First-principles data

We ran r2SCAN+rVV10 and r2SCAN on NbOBr3 [No. 113] and found that its dominant Raman mode frequency is 619 1/cm, its percent of the area under the Raman spectrum due to the strongest band is 48, its scattering efficiency per unit path length and solid angle of the strongest Raman peak is 5700 ×10⁻⁹ per cm per sr, its sum of the scattering efficiencies of all Raman lines is 12000 ×10⁻⁹ per cm per sr and its mean optical dielectric constant is 4.63.

We ran r2SCAN on SrSn4(PO4)6 [No. 148] and found that its dominant Raman mode frequency is 449 1/cm, its percent of the area under the Raman spectrum due to the strongest band is 32, its scattering efficiency per unit path length and solid angle of the strongest Raman peak is 81 ×10⁻⁹ per cm per sr, its sum of the scattering efficiencies of all Raman lines is 250 ×10⁻⁹ per cm per sr and its mean optical dielectric constant is 2.75.

We ran r2SCAN on MgGa2S4 (magnesium gallium sulfide) [No. 82] and found that its dominant Raman mode frequency is 213 1/cm, its percent of the area under the Raman spectrum due to the strongest band is 59, its scattering efficiency per unit path length and solid angle of the strongest Raman peak is 780 ×10⁻⁹ per cm per sr, its sum of the scattering efficiencies of all Raman lines is 1300 ×10⁻⁹ per cm per sr and its mean optical dielectric constant is 4.83.

We ran r2SCAN on Sr7Zr(BO3)6 [R-3] and found that its dominant Raman mode frequency is 283 1/cm, its percent of the area under the Raman spectrum due to the strongest band is 13, its scattering efficiency per unit path length and solid angle of the strongest Raman peak is 21 ×10⁻⁹ per cm per sr, its sum of the scattering efficiencies of all Raman lines is 160 ×10⁻⁹ per cm per sr and its mean optical dielectric constant is 3.00.

We ran r2SCAN on Li2UO4 (lithium uranium oxide) [No. 62] and found that its dominant Raman mode frequency is 701 1/cm, its percent of the area under the Raman spectrum due to the strongest band is 52, its scattering efficiency per unit path length and solid angle of the strongest Raman peak is 670 ×10⁻⁹ per cm per sr, its sum of the scattering efficiencies of all Raman lines is 1300 ×10⁻⁹ per cm per sr and its mean optical dielectric constant is 4.25.

When Ba2TiGe2O8 [P4bm] is calculated with r2SCAN, the dominant Raman mode frequency is 225 1/cm, the percent of the area under the Raman spectrum due to the strongest band is 20, the scattering efficiency per unit path length and solid angle of the strongest Raman peak is 83 ×10⁻⁹ per cm per sr, the sum of the scattering efficiencies of all Raman lines is 420 ×10⁻⁹ per cm per sr and the mean optical dielectric constant is 3.28.

We ran r2SCAN on BaCa6O(PO4)4 [R-3m] and found that its dominant Raman mode frequency is 978 1/cm, its percent of the area under the Raman spectrum due to the strongest band is 26, its scattering efficiency per unit path length and solid angle of the strongest Raman peak is 31 ×10⁻⁹ per cm per sr, its sum of the scattering efficiencies of all Raman lines is 120 ×10⁻⁹ per cm per sr and its mean optical dielectric constant is 2.90.

When CaZnO2 (calcium zinc oxide) [No. 152] is calculated with r2SCAN, the dominant Raman mode frequency is 139 1/cm, the percent of the area under the Raman spectrum due to the strongest band is 35, the scattering efficiency per unit path length and solid angle of the strongest Raman peak is 39 ×10⁻⁹ per cm per sr, the sum of the scattering efficiencies of all Raman lines is 110 ×10⁻⁹ per cm per sr and the mean optical dielectric constant is 3.63.

When FeAsP [No. 31] is calculated with r2SCAN, the dominant Raman mode frequency is 307 1/cm, the percent of the area under the Raman spectrum due to the strongest band is 37, the scattering efficiency per unit path length and solid angle of the strongest Raman peak is 4000 ×10⁻⁹ per cm per sr, the sum of the scattering efficiencies of all Raman lines is 11000 ×10⁻⁹ per cm per sr and the mean optical dielectric constant is 20.31.

When Ga2SiTe [I-42d] is calculated with r2SCAN+rVV10 and r2SCAN, the dominant Raman mode frequency is 337 1/cm, the percent of the area under the Raman spectrum due to the strongest band is 38, the scattering efficiency per unit path length and solid angle of the strongest Raman peak is 2300 ×10⁻⁹ per cm per sr, the sum of the scattering efficiencies of all Raman lines is 6100 ×10⁻⁹ per cm per sr and the mean optical dielectric constant is 12.21.

We ran r2SCAN+rVV10 and r2SCAN on alpha-PbO [P4/nmm] and found that its dominant Raman mode frequency is 152 1/cm, its percent of the area under the Raman spectrum due to the strongest band is 71, its scattering efficiency per unit path length and solid angle of the strongest Raman peak is 1600 ×10⁻⁹ per cm per sr, its sum of the scattering efficiencies of all Raman lines is 2300 ×10⁻⁹ per cm per sr and its mean optical dielectric constant is 6.03.

When rhombohedral Ca3SiO5 is calculated with r2SCAN, the dominant Raman mode frequency is 813 1/cm, the percent of the area under the Raman spectrum due to the strongest band is 23, the scattering efficiency per unit path length and solid angle of the strongest Raman peak is 17 ×10⁻⁹ per cm per sr, the sum of the scattering efficiencies of all Raman lines is 75 ×10⁻⁹ per cm per sr and the mean optical dielectric constant is 3.04.